formula, space group, theory, remark, result, lab value
Cs3Sr2Br5Cl2, I4/mmm, r²SCAN+rVV10, -, magnitude of e²qQ/h at the Cl site 0.385 MHz; frequency of the uppermost Cl NQR line 0.192 MHz, -
HoLa₂K₃Te₆, C2/m, r²SCAN+rVV10 shifted to the HSE06 gap, -, static refractive index n(0) 2.46; clamped-ion dielectric permittivity ε(∞) 6.03; refractive index at 589 nm 2.74; static electronic birefringence 0.164; birefringence at 589 nm 0.280; direct-transition absorption onset at α = 1 × 10⁴ cm⁻¹ 2.77 eV, -
RbCd3Cl7, C2/m, r²SCAN+rVV10, -, energy above the convex hull 56 meV atom⁻¹; atomisation energy per atom 2.83 eV per atom; mass per unit volume 4.07 g/cc, -
C₁₂H₁₈CdN₂O₆, C2/c, r²SCAN+rVV10, -, energy above the convex hull 200 meV atom⁻¹; atomisation energy per atom 4.54 eV per atom; mass per unit volume 2.01 g/cc, -
GaRu₃Ta₂, Cmmm, r²SCAN, -, ρ × λ (worst axis) 58.2 ×10⁻¹⁶ Ω m², -
Ca4BiAsBr2, P2/m, r²SCAN with spin–orbit coupling, -, energy separation of the spin-split valence bands 0.00 meV; α (VB spin splitting) 0.00 eV Å; energy separation of the spin-split conduction bands 0.00 meV; conduction-band spin-splitting coefficient α 0.00 eV Å, -
AlPt₆Co, P4/mmm, r²SCAN, -, Co atomic magnetic moment μ(Co) 2.41 μ_B, -
TiBaGe₂O₇, C2, r²SCAN, -, C44 76.5 GPa; C55 66.6 GPa; C66 43.9 GPa; C15 0.5 GPa; C25 19.5 GPa; C35 -0.5 GPa, -
LaSc3Fe, Pm-3m, r²SCAN, -, density of states at the Fermi energy 0.97 per eV per atom, -
Pm₂PrNa₃S₆, C2/m, HSE06, 4f levels left out, calculated band gap 3.07 eV, -
RuPdO₄, Cmmm, r²SCAN, -, "optical dielectric constant (real part, 633 nm) 10; imaginary dielectric function ε2(633 nm) 12", -
α-MnCl₂·4H₂O, -, r²SCAN+U+rVV10, -, ΔEf -1.22 eV per atom, "formation enthalpy = -1687.4 kJ/mol for MnCl2(H2O)4, or -1.1659 eV/atom (monoclinic)"